Calculated properties

When the zirconium beryllium hydride ZrBe2H2 [P6/mmm] is calculated with r2SCAN, the density is 4.43 g/cm³ and the states at Fermi level is 0.07 per eV per atom. When LuTeCl [Pmmn] is calculated with HSE06, the calculated band gap is 1.84 eV. When BaHgAsH [P3m1] is calculated with HSE06, the calculated least direct gap is 0.55 eV, the density is 7.40 g/cm³ and the energy above competing phases is 5 meV/atom. We ran r2SCAN on CsTa2O5(OH) [Cc] and found that its magnetic moment is 0.00 μB/atom. When the sodium gold phosphide Na2AuP [Cmcm] is calculated with optB86b-vdW, the volume is 21.4 Å³/atom. We ran phonons at Γ and the response to a field (r2SCAN) on the beryllium palladium sulfide Be2PdS3 [P4_2/mmc] (temperature: 300, bands: hse06, carriers: holes, doping: 19) and found that its static permittivity, as AMSET was given it is 8.9 and its polar phonon's effective energy is 52 meV. We ran a calculation of effective masses (r2SCAN on HSE06's structure, without spin-orbit coupling) on CaHfN2 [P4/nmm] (remark: or more) and found that its electron mass in the heaviest direction is 50 mₑ. When BiAuO2 [C2/m] is calculated with r2SCAN, the formation energy is -0.76 eV/atom. When the zirconium telluride Zr5Te6 [Pm] is calculated with r2SCAN with spin-orbit coupling, the mean spin splitting at the Fermi level in r2SCAN is 22 meV. When the iridium telluride Ir3Te8 [R-3] is calculated with r2SCAN+rVV10, for the best-conducting or the mean polarisation, the energy of the lowest plasmon for the best-conducting or the mean polarisation is 0.57 eV. We ran r2SCAN+rVV10 on cubic perovskite rubidium germanium iodide and found that its magnetic moment is 0.00 μB/atom. When the strontium zinc silicide SrZnSi [P6_3/mmc] is calculated with PBEsol, the formation energy is -0.46 eV/atom.